Computed values

When a (0 1 2) slab of zirconium nickel germanide (Zr2NiGe) in P21/m (non-spin-polarized) is calculated with r2SCAN, the γ_surf is 1.55 J/m^2.